| Compound | Space group | Case | Theory | V/N [Å^3/atom] |
|---|---|---|---|---|
| CrRh3 | Pm-3m | - | SevenNet-0 (machine-learned potential) | 14 |
| Cu4BeZnGe2Se6Te2 | Pm | +0.8% biaxial strain in the (001) plane | r²SCAN | 23 |